Calculated properties

Within r2SCAN, neutral Sn on the Zr site in A15 Zr₃Sn (supercell size: 32 atoms) is found to have a mean outward shift of the defect site's first shell of neighbours of 0.023 Å and a largest shift of a host atom of 0.119 Å. hexagonal PbGe₂C(112̄0) [P6̄m2] (3.9 Å slab) was studied in PBE, where its density of states within about 0.2 eV of the Fermi level equals 0.575 states/eV per atom. Within PBEsol, the (100) surface of ZrTiGe2Si2 [C2] (6.6 Å film) is found to have a density of states within about 0.2 eV of the Fermi level of 0.584 states/eV per atom. Within PBE, Ag substituting for Ba in Ba2LaTaO6 [C2/m] (1 in 8) is found to have a net spin moment of the cell of 1 μB and a largest spin moment on one atom of 0.318 μB. marcasite-type ruthenium diantimonide(010) [Pnnm] (13.3 Å slab) was studied in PBEsol, where its work function equals 4.7 eV. monoclinic Pt₂Co₂Ga₃Al₃ [Pm] was studied in LDA, where its density of states within about 0.4 eV of the Fermi level equals 0.454 states/eV per atom. tetragonal TiVMnFe [P4mm] was studied in PBE (remark: doubtful: it includes the strain energy of another functional's geometry), where its formation energy equals -0.3 eV per atom. A neutral vacancy on the Li sublattice (5-fold site) in orthorhombic Li₄AlTaO₆ [Amm2] (relative to the pure elements, supercell of 36 atoms) was studied in MACE-MPA-0+D3(BJ) (machine-learned potential), where its formation energy equals 3.9 eV. Within PBEsol, the (110) surface of Ti2RuAl [P4/mmm] (4.4 Å film) is found to have a density of states within about 0.2 eV of the Fermi level of 1.448 states/eV per atom. trigonal Ga₃PAsSb(112̄0) [P3m1] (6.1 Å slab) was studied in HSE06, where its ionization potential equals 5.4 eV. Within LDA, a S dopant on an As site (next to 4 Al) in monoclinic InGaAl₄As₆ [P2] (site fraction 1/12) (remark: doubtful: it includes the strain energy of another functional's geometry) is found to have a substitution energy of 0.0 eV. monoclinic BiSbS₃ [C2/m] was studied in GLLB-SC, where its calculated band gap equals 2.0 eV.